Calculated properties

Calculations on the reaction O-H* + MoOCl4 → O-MoOCl3* + HCl at a full inhibitor layer of trimethoxy(propyl)silane (bound by Si(nPr)(OMe)3 + H* → SiC5H13O2* + CH4O; 2.8 per nm²) on a-SiO₂ with an OH site density of 4.1 sites/nm² (in-plane cell area 1.45 nm², pressure of the gas 10 Pa) with transition-state theory on r2SCAN+rVV10 (remark: not checked against measurements; one patch of a glass that a learned potential made; the slab has a lower form; with estimated vibrations) yield a log₁₀ of the net reaction rate per surface site (s⁻¹) at 250 °C, side reactions ignored of -24.1, a log₁₀ of the net reaction rate per surface site (s⁻¹) at 400 °C, side reactions ignored of -19.0 and a log₁₀ of the net reaction rate per surface site (s⁻¹) at 550 °C, side reactions ignored of -15.7.
With transition-state theory on optB88-vdW//r2SCAN+rVV10, we obtain for the reaction [C2H3O2]* + Mo(NMe2)4 → NMe2* + [C2H3O2]Mo(NMe2)3* (Mo(NMe2)4 = tetrakis(dimethylamido)molybdenum) at a full inhibitor layer of acetic acid (bound by AcOH → C2H3O2* + ½ H2; 5.6 per nm²) on TiN (100), bare (in-plane cell area 1.78 nm², pressure of the gas 10 Pa) (remark: not checked against measurements; from a constrained structure, not a true saddle; its electronic state is in doubt; the final products' energy is unknown; with estimated vibrations) a log₁₀ of the net reaction rate per surface site (s⁻¹) at 150 °C, side reactions ignored of -42.3, a log₁₀ of the net reaction rate per surface site (s⁻¹) at 250 °C, side reactions ignored of -35.6 and a log₁₀ of the net reaction rate per surface site (s⁻¹) at 350 °C, side reactions ignored of -30.9.
Calculations on the reaction C4H10N* + H* → BuNH2 at a full inhibitor layer of butylamine (bound by BuNH2 + OH* → C4H10N* + H2O; 4.2 per nm²) on a-HfO₂ with an OH site density of 6.7 sites/nm² (in-plane cell area 1.19 nm²) with transition-state theory on ωB97M-V//r2SCAN+rVV10 (remark: r2SCAN+rVV10 missed its lab check on layers' densities and losses; one patch of a glass that a learned potential made) yield a log₁₀ of the net reaction rate per surface site (s⁻¹) at 150 °C, side reactions ignored of 3.8, a log₁₀ of the net reaction rate per surface site (s⁻¹) at 250 °C, side reactions ignored of 5.6, a log₁₀ of the net reaction rate per surface site (s⁻¹) at 350 °C, side reactions ignored of 6.7 and a log₁₀ of the net reaction rate per surface site (s⁻¹) at 450 °C, side reactions ignored of 7.5.
Calculations on the reaction MoOCl4 → MoOCl3* + Cl* at a full inhibitor layer of trimethoxy(propyl)silane (bound by Si(nPr)(OMe)3 → SiC5H13O2* + CH2O* + ½ H2; 2.0 per nm²) on bare Mo(110) (1.54 nm² cell, gas at 10 Pa) with transition-state theory on r2SCAN+rVV10 (remark: not checked against measurements; an unconfirmed saddle; the inhibitors move aside, over an unknown barrier; the product can fall back, so it assumes a further step that takes 1 s; with estimated vibrations) yield a log₁₀ of the net reaction rate per surface site (s⁻¹) at 250 °C, side reactions ignored of 0.5, a log₁₀ of the net reaction rate per surface site (s⁻¹) at 400 °C, side reactions ignored of 0.4 and a log₁₀ of the net reaction rate per surface site (s⁻¹) at 550 °C, side reactions ignored of 0.3.
With transition-state theory on optB88-vdW//r2SCAN+rVV10, we obtain for the reaction [C5H7O2]* + Mo(PhEt)2 → [C5H7O2]Mo(PhEt)* + PhEt (Mo(PhEt)2 = bis(ethylbenzene)molybdenum) at a full inhibitor layer of acetylacetone (enol) (bound by Hacac → C5H7O2* + ½ H2; 2.7 per nm²) on clean tungsten (110) surface (in-plane cell area 1.48 nm², pressure of the gas 10 Pa) (remark: not checked against measurements; from a constrained structure, not a true saddle; the constraint may raise the top; with estimated vibrations) a log₁₀ of the net reaction rate per surface site (s⁻¹) at 150 °C, side reactions ignored of -31.1, a log₁₀ of the net reaction rate per surface site (s⁻¹) at 250 °C, side reactions ignored of -25.7 and a log₁₀ of the net reaction rate per surface site (s⁻¹) at 350 °C, side reactions ignored of -22.0.
Calculations on the reaction Mo(CO)6 → Mo(CO)5* + CO at a full inhibitor layer of (dimethylamino)trimethylsilane (bound by SiMe3(NMe2) + H* → SiC3H9* + C2H7N; 2.7 per nm²), less one molecule per cell, on a-Al₂O₃ with an OH site density of 7.2 sites/nm² (in-plane cell area 1.11 nm², pressure of the gas 10 Pa) with transition-state theory on optB88-vdW//r2SCAN+rVV10 (remark: not checked against measurements; one patch of a glass that a learned potential made; the slab has a lower form; with estimated vibrations) yield a log₁₀ of the net reaction rate per surface site (s⁻¹) at 150 °C, side reactions ignored of -6.6, a log₁₀ of the net reaction rate per surface site (s⁻¹) at 250 °C, side reactions ignored of -5.6 and a log₁₀ of the net reaction rate per surface site (s⁻¹) at 350 °C, side reactions ignored of -4.8.
With transition-state theory on rev-vdW-DF2//r2SCAN+rVV10, we obtain for the reaction [C2H3O2]H* + Hf(NMe2)4 → [C2H3O2]Hf(NMe2)3* + HNMe2 (Hf(NMe2)4 = tetrakis(dimethylamido)hafnium) at a full inhibitor layer of acetic acid (bound by AcOH + OH* → C2H3O2* + H2O; 3.9 per nm²), less one molecule per cell, on a-Ta₂O₅ with an OH site density of 4.7 sites/nm² (in-plane cell area 1.27 nm², pressure of the gas 10 Pa) (remark: not checked against measurements; one patch of a glass that a learned potential made; the slab has a lower form; with estimated vibrations) a log₁₀ of the net reaction rate per surface site (s⁻¹) at 150 °C, side reactions ignored of 1.9, a log₁₀ of the net reaction rate per surface site (s⁻¹) at 250 °C, side reactions ignored of 0.3 and a log₁₀ of the net reaction rate per surface site (s⁻¹) at 350 °C, side reactions ignored of -0.9.
With transition-state theory on optB88-vdW//r2SCAN+rVV10, we obtain for the reaction O-H* + HfCl4 → O-HfCl3* + HCl at a full inhibitor layer of (dimethylamino)trimethylsilane (bound by SiMe3(NMe2) + H* → SiC3H9* + C2H7N; 2.5 per nm²) on amorphous Si₂N₂O with surface coverages of 1.7 nm⁻² for NH₂, 3.4 nm⁻² for OH and 3.4 nm⁻² for NH (in-plane cell area 1.18 nm², pressure of the gas 10 Pa) (remark: not checked against measurements; from a constrained structure, not a true saddle; its edge-sharing tetrahedra may be unusually reactive; one patch of a glass that a learned potential made; the slab has a lower form; with estimated vibrations) a log₁₀ of the net reaction rate per surface site (s⁻¹) at 150 °C, side reactions ignored of -22.0, a log₁₀ of the net reaction rate per surface site (s⁻¹) at 250 °C, side reactions ignored of -18.0 and a log₁₀ of the net reaction rate per surface site (s⁻¹) at 350 °C, side reactions ignored of -15.4.
Calculations on the reaction C5H13O2Si* + H2 → C5H14O2Si + H* at a full inhibitor layer of trimethoxy(propyl)silane (bound by Si(nPr)(OMe)3 + H* → SiC5H13O2* + CH4O; 2.0 per nm²) on a-TiO₂ with an OH site density of 4.1 sites/nm² (in-plane cell area 1.46 nm², pressure of the gas 10 Pa) with transition-state theory on HSE06-D3(BJ)//r2SCAN+rVV10 (remark: r2SCAN+rVV10 missed its lab check on layers' densities and losses; one patch of a glass that a learned potential made; the loss may only thin the layer) yield a log₁₀ of the net reaction rate per surface site (s⁻¹) at 150 °C, side reactions ignored of -23.4, a log₁₀ of the net reaction rate per surface site (s⁻¹) at 250 °C, side reactions ignored of -18.4, a log₁₀ of the net reaction rate per surface site (s⁻¹) at 350 °C, side reactions ignored of -15.0 and a log₁₀ of the net reaction rate per surface site (s⁻¹) at 450 °C, side reactions ignored of -12.6.
With transition-state theory on HSE06-D3(BJ)//r2SCAN+rVV10, we obtain for the reaction O-[C3H9Si]* + Ru(EtCp)2 → O-Ru(EtCp)* + [C3H9Si]EtCp (Ru(EtCp)2 = bis(ethylcyclopentadienyl)ruthenium) at a full inhibitor layer of (dimethylamino)trimethylsilane (bound by SiMe3(NMe2) + H* → SiC3H9* + C2H7N; 2.0 per nm²) on (0001) surface of β-Si₃N₄ with 6.0 OH and 6.0 NH groups per square nanometre (in-plane cell area 1.50 nm², pressure of the gas 10 Pa) (remark: not checked against measurements; from a constrained structure, not a true saddle; the final products' energy is unknown; the slab has a lower form; with estimated vibrations) a log₁₀ of the net reaction rate per surface site (s⁻¹) at 150 °C, side reactions ignored of -59.8, a log₁₀ of the net reaction rate per surface site (s⁻¹) at 250 °C, side reactions ignored of -48.6 and a log₁₀ of the net reaction rate per surface site (s⁻¹) at 350 °C, side reactions ignored of -41.0.
With transition-state theory on rev-vdW-DF2//r2SCAN+rVV10, we obtain for the reaction [C6H6N]* + Hf(NMe2)4 → NMe2* + [C6H6N]Hf(NMe2)3 (Hf(NMe2)4 = tetrakis(dimethylamido)hafnium) at a full inhibitor layer of aniline (bound by aniline → C6H6N* + ½ H2; 4.3 per nm²), less one molecule per cell, on NiAl (110), bare (in-plane cell area 0.92 nm², pressure of the gas 10 Pa) (remark: not checked against measurements; crowded by its periodic images; from a constrained structure, not a true saddle; with estimated vibrations) a log₁₀ of the net reaction rate per surface site (s⁻¹) at 150 °C, side reactions ignored of -23.8, a log₁₀ of the net reaction rate per surface site (s⁻¹) at 250 °C, side reactions ignored of -20.5 and a log₁₀ of the net reaction rate per surface site (s⁻¹) at 350 °C, side reactions ignored of -18.3.
With transition-state theory on rev-vdW-DF2//r2SCAN+rVV10, we obtain for the reaction Ru(dmbd)(CO)3 → Ru(dmbd)(CO)2* + CO* (Ru(dmbd)(CO)3 = tricarbonyl(2,3-dimethylbutadiene)ruthenium) on Ru(0001) with O adatoms occupying 25% of the hcp hollow sites in a (2×2) array (in-plane cell area 1.01 nm², pressure of the gas 10 Pa) (remark: this method missed its lab check on sticking probabilities; the product can fall back, so it assumes a further step that takes 1 s) a log₁₀ of the net reaction rate per surface site (s⁻¹) at 150 °C, side reactions ignored of 2.1, a log₁₀ of the net reaction rate per surface site (s⁻¹) at 250 °C, side reactions ignored of 1.8, a log₁₀ of the net reaction rate per surface site (s⁻¹) at 350 °C, side reactions ignored of 1.6 and a log₁₀ of the net reaction rate per surface site (s⁻¹) at 450 °C, side reactions ignored of 1.5.
With transition-state theory on optB88-vdW//r2SCAN+rVV10, we obtain for the reaction Ru(EtCp)2 → C14H17Ru* + H* (by C-H scission; Ru(EtCp)2 = bis(ethylcyclopentadienyl)ruthenium) at a full inhibitor layer of diethyl sulfide (bound by Et2S → C4H9S* + ½ H2; 2.7 per nm²) on clean copper (111) surface (in-plane cell area 1.48 nm², pressure of the gas 10 Pa) (remark: not checked against measurements; an unconfirmed saddle; assumes that the H is carried off; the inhibitors move aside, over an unknown barrier; with estimated vibrations) a log₁₀ of the net reaction rate per surface site (s⁻¹) at 150 °C, side reactions ignored of -11.1, a log₁₀ of the net reaction rate per surface site (s⁻¹) at 250 °C, side reactions ignored of -9.1 and a log₁₀ of the net reaction rate per surface site (s⁻¹) at 350 °C, side reactions ignored of -7.7.
With transition-state theory on rev-vdW-DF2//r2SCAN+rVV10, we obtain for the reaction Si-H* + HfCl4 → Si-Cl* + HfHCl3 on 4H-SiC(0001) with 1 ML of H (one atop each surface Si) (in-plane cell area 0.98 nm², pressure of the gas 10 Pa) (remark: this method missed its lab check on sticking probabilities; on the hexagonally stacked one of this polytype's two terraces; other bonds change too) a log₁₀ of the net reaction rate per surface site (s⁻¹) at 150 °C, side reactions ignored of -16.4, a log₁₀ of the net reaction rate per surface site (s⁻¹) at 250 °C, side reactions ignored of -13.4, a log₁₀ of the net reaction rate per surface site (s⁻¹) at 350 °C, side reactions ignored of -11.3 and a log₁₀ of the net reaction rate per surface site (s⁻¹) at 450 °C, side reactions ignored of -9.7.
Calculations on the reaction Si-H* + SiMe3(NMe2) → Si-SiMe3* + HNMe2 (SiMe3(NMe2) = (dimethylamino)trimethylsilane) on Si(100)-2×1 fully covered by H–Si–Si–OH dimers with the same orientation along the row (in-plane cell area 1.18 nm², pressure of the gas 10 Pa) with transition-state theory on optB88-vdW//r2SCAN+rVV10 (remark: r2SCAN+rVV10 missed its lab check on sticking probabilities; with estimated vibrations) yield a log₁₀ of the net reaction rate per surface site (s⁻¹) at 150 °C, side reactions ignored of -10.9, a log₁₀ of the net reaction rate per surface site (s⁻¹) at 250 °C, side reactions ignored of -9.3, a log₁₀ of the net reaction rate per surface site (s⁻¹) at 350 °C, side reactions ignored of -8.2 and a log₁₀ of the net reaction rate per surface site (s⁻¹) at 450 °C, side reactions ignored of -7.4.